LiPd2Sn (space group #225), r2SCAN-relaxed structure
functional: PBEsol + Boltzmann transport with a constant relaxation time
remark: the same calculation in r2SCAN missed its lab check on Hall coefficients for a constant mean free path; the lattice has imaginary phonons at 295 K in one or more functionals
ordinary RH at 295 K (low-field limit, negative if electron-like): 0.248 ×10⁻¹⁰ m³/C

LuCoGe2 (space group Cmcm), r2SCAN structure, axes a < c < b
functional: r2SCAN + Boltzmann transport with a constant mean free path
remark: this method missed its lab check; so anisotropic that a polycrystal's value can lie far from the mean
weak-field ordinary Hall coefficient at 295 K with the magnetic field along the a axis: 2.82 ×10⁻¹⁰ m³/C
295 K ordinary Hall coeff. (low field, B along b, − for electrons, + for holes): 0.220 ×10⁻¹⁰ m³/C
ordinary weak-field Hall coefficient at 295 K with the field along the c axis (negative for electron-like carriers): 2.12 ×10⁻¹⁰ m³/C
orientationally averaged weak-field ordinary Hall coefficient at 295 K: 1.72 ×10⁻¹⁰ m³/C